formula  symmetry  theory  shear modulus [GPa]  Young's modulus [GPa]
tin niobium sulfide SnNbS₂  No. 194  r²SCAN  33  87